{"compound": "oxygen-vacancy–fluorine complex near the interface of an amorphous HfO₂ film on amorphous Al₂O₃", "system": "0.9 Å into the a-HfO₂ from interface 1", "method": "HSE", "remark": "one site in one model; the defect moves or rebonds away from this site; a lower structure may be missing; not checked against measurements", "binding energy (positive if bound) relative to interstitial F 5.2 Å into the amorphous HfO2 (Fermi level at the VBM of amorphous HfO2) [eV]": 0.87, "binding energy (positive if bound) relative to interstitial F 5.2 Å into the amorphous HfO2 (Fermi level at mid-gap of amorphous HfO2) [eV]": 0.87}